Calculated properties

magnesium thioaluminate (R3m) by r²SCAN → net moment 0.00 μB/atom
ZnGaON (Pmc2_1) by r2SCAN+rVV10 → net moment 0.00 μB/atom
LaBr2F (P6_3/mmc) by r2SCAN+D3 → net moment 0.00 μB/atom
Au3Zn3Ga4 (Im-3m) by r2SCAN+rVV10 → net moment 0.00 μB/atom
LiSbTeO6 (R3) by optB86b-vdW → net moment 0.00 μB/atom
Na6SrSnO6 (R3) by r2SCAN+rVV10 → net moment 0.00 μB/atom
half-Heusler ZrCoBi by r²SCAN → net moment 0.00 μB/atom
tantalum arsenide (I4_1md) by r²SCAN → net moment 0.00 μB/atom
WSeBr (F-43m) by r2SCAN+rVV10 → net moment 0.00 μB/atom
Pd2ZrGa (Fm-3m) by r²SCAN → net moment 0.00 μB/atom
Ca2FeO3I (P4/nmm) by r2SCAN+U+rVV10 → net moment 0.00 μB/atom
Y2ThCu4 (Immm) by r²SCAN → net moment 0.00 μB/atom